DFT results

[DFT (LDA)] tetragonal O5 Se1 Sn2 (P-42₁c): average electron effective mass = 1.47 m_0
[HSE06+BSE] double perovskite Sr₂YTaO₆, at p = 8 GPa: binding energy E_b of the lowest-energy direct exciton = 0.938 eV, E_X (lowest bright state) = 4.927 eV, real part of the complex refractive index at 589 nm with excitonic effects = 2.052
[DFT-r2SCAN] SnSi7 (I-42m): atomic volume = 21.6 Å3/atom
[DFT-r2SCAN] cubic Fe3 V1 (Pm-3m) (remark: doubtful): atomic volume = 12.1 Å3/atom
[WC] Rb2TaBr6 (Fm-3m): N(E) within ~0.2 eV of E_F = 0.889 states/eV per atom, polycrystalline shear modulus in the Voigt-Reuss-Hill approximation = 8.20 GPa, Hill Young's modulus E_H = 20.86 GPa, second-order elastic constant C11 = 22.42 GPa, second-order elastic constant C12 = 11.63 GPa, second-order elastic constant C44 = 10.86 GPa
[r²SCAN-L] Ni5Sn (Cmmm): calculated E_g = 0.00 eV
[DFT-PBEsol] rhombohedral Pb7 Se3 Te4 (R-3m), -1.6% axial strain in the [0001] direction: atomic volume = 31.0 Å3/atom
[MACE-MPA-0 (machine-learned potential)] tetragonal La1 Mn1 N1 P1 (P4/nmm), +3% (001) biaxial strain, out-of-plane dimension fixed: E_strain = 28.99 meV atom⁻¹, direction-averaged in-plane stress σ_ip (positive for tension) = 9.836 GPa